| Crystal | Space group | Theory | Theoretical band gap [eV] |
|---|---|---|---|
| TiNb3W2O7 | No. 47 | DFT-r2SCAN | 0.0 |
| Rb2TaO3(OH) | Cm | DD-r2SCANH with spin-orbit coupling | 5.2 |
| Li3PH2 | Pmc21 | G0W0 with spin-orbit coupling | 3.6 |
| NaTaWS4 | No. 51 | DFT-r2SCAN | 1.2 |